orthorhombic Pt$_2$Ni$_5$Mn [Pbam] | r2SCAN | resistivity–mean free path product along the worst axis: 12.0 ×10⁻¹⁶ Ω m² | degree of transport spin polarisation: 65 %
monoclinic Al$_{12}$Mg$_{16}$Si [Cm] | r2SCAN | formation enthalpy: 0.00 eV/atom
orthorhombic CoTi$_4$C$_2$ [Cmcm] | r2SCAN | volume dependence of the magnetic moment, ∂ln m/∂ln V: 7.12 | bulk modulus (K): 192 GPa
triclinic BiK$_3$O$_4$ [P-1] | r2SCAN | conduction-band effective mass: 0.69 m_e
dysprosium indium germanide (Dy₂InGe₂) [P4/mbm] | r2SCAN | lightness (L*): 78 | CIELAB a* (+ red, − green): 6 | CIELAB b* (+ yellow, − blue): -1 | C*: 6
triclinic Mn$_3$NbP$_4$O$_{16}$ [P1] | r²SCAN+U | NN P–O separation: 1.46 Å | NN Mn–O separation: 1.87 Å | NN Nb–O separation: 1.88 Å
orthorhombic PtRh$_5$ [Amm2] | r2SCAN | magnetic moment: 0.30 Bohr magnetons per atom
BaCuAl [Pnma] | r2SCAN | formation enthalpy: -0.16 eV/atom
HfCoCuIn [F-43m] | r2SCAN | NN Co–In separation: 2.74 Å | NN Hf–Co separation: 2.74 Å | NN Hf–Cu separation: 2.74 Å
trigonal V$_6$C$_5$ | r2SCAN | N_3d(E$_F$) of V in states/(eV·V atom): 0.88 | N_2p(E$_F$) of C in states/(eV·C atom): 0.054
Cs3Gd2Br9 [R-3c] | r²SCAN+rVV10 | average volume per atom: 36.5 Å³/atom
CaNi2Al3 [Cmcm] | r2SCAN (remark: metallic, and in good metals electrons carry most of the heat) | B/G: 1.92 | longitudinal sound velocity: 6.22 km/s | shear-wave speed c$_s$: 3.45 km/s | average sound speed v$_{avg}$: 3.84 km/s | Debye temp.: 449 K | theoretical minimum κ$_L$: 1.1 W/m-K
tetragonal Ir$_2$NiSc$_3$ [P4/mmm] | r2SCAN | avg. Bader charge (Sc): 1.59 e | avg. Bader charge (Ni): -1.32 e | avg. Bader charge (Ir): -1.72 e
cubic quadruple perovskite Mn$_7$CaO$_{12}$ | r²SCAN+U | unscreened intraband plasma energy: 2.86 eV | lowest plasmon energy ħω_pl: 9.94 eV | solar-weighted absorptance of an optically thick sample: 71 % | light transmittance τ$_v$ of a 10 nm layer: 76 % | average interband dielectric loss factor ε″ over the 800–2500 nm band: 6.6
tetragonal InRh$_5$Sc$_2$B$_2$ [P4/mbm] | r2SCAN | density of electronic states at ε$_F$: 0.25 per eV per atom
orthorhombic Sr$_2$GaCmO$_5$ [Fmmm] | r2SCAN | total magnetic moment: 0.00 μB per formula unit
tetragonal ZnCaSrN$_2$ [I4mm] | r2SCAN | conduction-band effective mass: 0.99 m_e
apatite-type Ba$_{10}$P$_6$O$_{24}$S | r²SCAN+SOC | r2SCAN+SOC band gap: 3.44 eV
orthorhombic Ga$_2$Cu$_9$Sr$_3$ [Immm] | r2SCAN | average volume per atom: 18.6 Å³/atom
monoclinic SnPdNi [P2$_1$/m] | r2SCAN | Bader volume averaged over Ni sites: 12.3 Å3 | Bader volume averaged over Pd sites: 17.8 Å3 | Bader volume averaged over Sn sites: 16.7 Å3
cubic BiGa$_3$ [Pm-3m] | r2SCAN | ε$_2$^inter(0.5 eV): 132 | ε$_2$^inter(0.75 eV): 104 | ε$_2$^inter(1 eV): 72 | ε$_2$^inter(1.25 eV): 51 | ε$_2$^inter(1.5 eV): 32 | ε$_2$^inter(2 eV): 14
trigonal Bi$_2$SbSe$_3$ [P-3m1] | r²SCAN+rVV10 | elastic shear modulus: 20.3 GPa | modulus of elasticity: 51.0 GPa | Poisson's ratio: 0.25 | ρ: 7.27 g/cm3 | bulk modulus (K): 30.7 GPa | universal elastic anisotropy (A$_U$): 2.1
monoclinic Cs$_2$Se$_3$S$_2$ [C2/m] | HSE06 | calculated band gap: 0.00 eV
hexagonal Cu$_3$BrCl$_3$ [P6$_3$/m] | r²SCAN+U+rVV10 | Cu atomic magnetic moment μ(Cu): 0.06 μB
Y2Ga3Si [Pmm2] | r2SCAN (remark: metallic, and in good metals electrons carry most of the heat) | κ$_e$ (Wiedemann–Franz, 300 K): 21 W/m-K | B/G: 1.33 | longitudinal sound velocity: 5.57 km/s | shear-wave speed c$_s$: 3.42 km/s | average sound speed v$_{avg}$: 3.77 km/s | Debye temp.: 412 K | theoretical minimum κ$_L$: 0.93 W/m-K
monoclinic ordered Y$_3$SiTe$_{0.5}$Se$_{1.5}$ [C2/m] | r²SCAN+rVV10 | Re ε$_r$ at 633 nm wavelength: 4.0 | ε$_2$ at 633 nm: 8.6
rhombohedral Rh$_3$NbY$_2$ [R-3m] | r2SCAN | avg. Bader charge (Y): 1.61 e | avg. Bader charge (Nb): 0.74 e | avg. Bader charge (Rh): -1.32 e
trigonal YLa$_2$Sb$_3$ [P-3m1] | r²SCAN+rVV10 | density of states at the Fermi level with spin-orbit coupling: 0.11 per eV per atom
tetragonal SrSbSe$_2$F [P4/nmm] | r²SCAN+rVV10 | principal EFG component V$_{zz}$ at the Sr site: 3.17 ×10²¹ V/m² | η$_Q$(Sr): 0.00 | Sr quadrupolar coupling constant C$_Q$ (absolute value): 23.4 MHz | highest nuclear quadrupole resonance frequency of strontium: 3.90 MHz | principal EFG component V$_{zz}$ at the Sb site: -16.9 ×10²¹ V/m² | η$_Q$(Sb): 0.00
tetragonal GaAg$_4$Y$_5$ [P4/mmm] | r2SCAN | Re ε$_r$ at 633 nm wavelength: -3.4 | ε$_2$ at 633 nm: 12
Sc8ZnC4 [C2/m] | r2SCAN | resistivity–mean free path product along the worst axis: 83.0 ×10⁻¹⁶ Ω m² | degree of transport spin polarisation: 15 %
monoclinic Rh$_2$Ca$_2$B [C2/c] | r2SCAN | formation enthalpy: -0.49 eV/atom